{"compound": "BaMgPdAl", "space_group": "R3m", "system": "Ga substituting for Al, 1 in 8", "method": "HSE06", "D(E) averaged from about 0.4 eV below to about 0.4 eV above EF [states/eV per atom]": 0.574}
{"compound": "BeAg2SnTe4", "space_group": "I-42m", "system": "Hg substituting for Ag, 1 in 8", "method": "r2SCAN", "remark": "doubtful: the average over energy may be far from the value at the Fermi level itself, and can even change the other way", "D(E) averaged from about 0.4 eV below to about 0.4 eV above EF [states/eV per atom]": 0.195}